Computed values

Formula & Symmetry & System & Functional & Remark & Result \\
\hline
YSc2Cu & Cmcm & - & PET-OMAD-S (machine-learned potential) & - & lowest zone-center optical phonon frequency (negative if imaginary) 74.22 cm^-1 \\
ordered Cd0.5Hg0.5S0.75Te0.25 & #6 & copper at the mercury position (next to 3 S and 1 Te), site fraction 1/8 & PBEsol+D3(BJ) & doubtful: it includes the strain energy of another functional's geometry & ΔE_sub 0.68 eV \\
KAg3ZrSe4 & #215 & sulfur at the selenium position, site fraction 1/16 & HSE & doubtful: it includes the strain energy of another functional's geometry & ΔE_sub -0.10 eV \\
Ga3N2As & #186 & silicon at the gallium position (next to 4 N), site fraction 1/24 & N12 & doubtful: it includes the strain energy of another functional's geometry & ΔE_sub 0.25 eV \\
BaTiV2O8 & P-3m1 & (10-10) surface, 4.8 Å film & GW (G₀W₀@r2SCAN) & - & calculated Eg^dir 2.014 eV \\
niobium nitride & #189 & molybdenum at the niobium position (3-fold site), site fraction 1/18 & OFR2 & - & DOS near EF (about ±0.4 eV) 0.210 states/eV per atom \\
Fe5Rh(100) surface & #12 & 8.6 Å thick layer & HSE & - & DOS near EF (about ±0.2 eV) 0.322 states/eV per atom; spin polarization P close to the Fermi level -24.66 %; largest local spin magnetic moment μ_spin 3.385 Bohr magnetons \\
Ti5S4(110) surface & #87 & 19.7 Å thick layer & HSE & - & electron work function 3.53 eV \\
Mg2Zn2Al & - & (100)-oriented film, thickness ≈ 13 Å, indices referred to the ordered cell, Pb substituted for the outermost Mg & PBEsol+D3(BJ) & - & electron work function 4.04 eV \\
Mg3Al & Fmmm & - & GGA-PBEsol & doubtful: it relaxed to a cell whose proportions differ from the given one's by over 8% & V/N 20.6 A^3/atom \\
Zr5Ru4Ni(110) surface & #123 & 4.5 Å thick layer & DFT-LDA & - & electron work function 3.74 eV \\
CsReCl6(11-20) surface & #148 & 9.3 Å thick layer & r²SCAN & - & largest local spin magnetic moment μ_spin 1.346 Bohr magnetons \\
NiFe2Se4(001) surface & #12 & 10.4 Å thick layer & PBEsol+DMFT & - & calculated band-gap energy 0.00 eV \\
YFe4Sn6 & - & (001)-oriented film, thickness ≈ 9 Å, indices referred to the ordered cell, Ge substituted for the outermost Sn & r²SCAN & - & DOS near EF (about ±0.2 eV) 0.601 states/eV per atom; spin polarization P close to the Fermi level -27.97 %; largest local spin magnetic moment μ_spin 2.519 Bohr magnetons \\
Ca2Zn3Al & #194 & magnesium at the zinc position, site fraction 1/18 & rev-vdW-DF2 & - & DOS near EF (about ±0.4 eV) 0.424 states/eV per atom \\
CsInBr3 & #225 & - & r2SCAN+rVV10 & - & calculated Eg^dir 1.426 eV \\